Q: What does r²SCAN give for Y3Ag2Au(103) surface (P4/mmm) (Y3Ag2Au termination above Y3Ag2Au)?
A: The surface energy is 1.08 J/m^2.

Task: estimate the r²SCAN result for K2PaF7(10-1) surface (C2/c) (F termination above K).
Answer: surface energy 0.26 J/m^2